First-principles data

Compound & Space group & System & Method & Volume [Å³ per atom] \\
\hline
cobalt blue (CoAl$_2$O$_4$) & - & -1.2% uniaxial strain parallel to [110] & LDA & 9.1 \\
PbSiF$_6$ (lead hexafluorosilicate) & R-3, rhombohedral & +0.5% biaxial strain parallel to (10-10) & SevenNet-0 (machine-learned potential) & 15.8 \\
AlN$_2$Sc & R-3m, rhombohedral & +1% uniaxial strain parallel to [11-20] & AM05 & 9.8 \\
Ta3VN4O4 & Cm & - & CHGNet 0.3.0 (machine-learned potential) & 13.4 \\